With r2SCAN+rVV10, we obtain for a full inhibitor layer of trimethylamine (bound by NMe3 → C3H8N* + ½ H2) on clean TiN(100) surface (1.78 nm² cell, 2.8 molecules per nm²) (remark: its electronic state is in doubt; this layer may not form) a diameter of the largest gap after removing the most weakly bound molecule of 5.2 angstrom, a van der Waals surface coverage of 0.78, a diameter of the largest gap in the layer of 2.3 angstrom and a mean z_top of the molecules above the surface of 4.0 angstrom.